Computed values

Ca$_{4}$B$_{6}$O$_{13}$ in I$\bar{4}$3m was studied in HSE06, where its calculated direct band gap equals 6.87 eV.
Within r2SCAN+rVV10, silver is found to have a magnetic moment per atom of 0.0 μ_B/atom.